DFT results

AlF6RbTl2 (Fm-3m, cubic) was studied in r2SCAN0, where its magnetization M equals 0.00 Bohr magnetons per atom. CsBeF3 (Pnma) was studied in PBE, where its magnetization M equals 0.00 Bohr magnetons per atom. CoFeLaO6Sr (F-43m, cubic) was studied in r2SCAN+U, where its magnetization M equals 0.60 Bohr magnetons per atom. YCuAl (Cmcm) was studied in r2SCAN, where its magnetization M equals 0.00 Bohr magnetons per atom.